{"compound": "diffusion of the interstitial C along the coincidence interface of NiAl(110) with N-terminated wurtzite AlN(000-1)", "system": "near-coincidence 8:11 cell, rotated through 12.4°, AlN layer under 3.7% and -2.7% in-plane strain", "method": "RPBE", "remark": "the same calculation in r2SCAN missed its lab check; an idealized interface; some host atoms leave their sites in the lowest form", "ΔE_seg (reference: same defect in bulk NiAl, negative = segregation favored) [eV]": -1.63}